DFT-r2SCAN predicts that Rb₂NaGaO₃ in C2/m has a mean Bader atomic volume of rubidium of 24.1 Å^3, a mean Bader atomic volume of sodium of 9.0 Å^3, a mean Bader atomic volume of gallium of 9.3 Å^3 and a mean Bader atomic volume of oxygen of 18.4 Å^3.

DFT-r2SCAN gives Sc₂HfRu₃Si₃ in Amm2 a spontaneous magnetization of 0.009 T and a spin polarization at the Fermi level of 5 %.

DFT-r2SCAN predicts that Zn₃Ga₂Se₆ in R3 has an elastic stiffness C11 of 78.0 GPa, an elastic stiffness C12 of 30.7 GPa, an elastic stiffness C13 of 23.0 GPa, an elastic stiffness C33 of 108 GPa, an elastic stiffness C44 of 23.8 GPa and an elastic stiffness C14 of 0.1 GPa.

DFT-r2SCAN predicts that AgScGeS₃ in Cmcm has a V_zz at the Ag nucleus of -16.9 ×10²¹ V/m², an asymmetry parameter of the electric field gradient at Ag of 0.07, a V_zz at the Sc nucleus of 3.80 ×10²¹ V/m², an asymmetry parameter of the electric field gradient at Sc of 0.10, an unsigned quadrupole coupling constant (QCC) of Sc of 20.2 MHz and a highest-frequency Sc NQR line of 4.33 MHz.